{"compound": "corundum (aluminum(III) oxide)", "system": "interstitial Fe (Feᵢ), charge 0, spin 1, about S6 symmetry, nucleus: Al with 6 O at 1.87 to 2.05 Å and 1 Fe at 2.13 Å, 2.13 Å from the atom with the most spin, mean of 2 alike", "method": "hybrid DFT (HSE06)", "quadrupole coupling constant C_Q(²⁷Al) [MHz]": -10.8, "η": 0.00, "local spin population from Voronoi analysis [electrons]": -0.030, "s-orbital spin population in the atom's PAW sphere [electrons]": -0.013, "site-projected net spin of p character (PAW sphere) [electrons]": -0.011, "d contribution to the site's PAW-sphere spin magnetisation [electrons]": -0.004}
{"compound": "wurtzite aluminium nitride", "space_group": "P6₃mc", "system": "N-on-Al antisite (N_{Al}), charge +1, spin 1/2, about Cs symmetry, nucleus: Al with 4 N at 1.86 to 2.09 Å, 3.09 Å from the atom with the most spin, mean of 2 alike", "method": "PBEsol on HSE06 geometries", "quadrupole coupling constant C_Q(²⁷Al) [MHz]": 10.4, "local spin population from Voronoi analysis [electrons]": 0.006}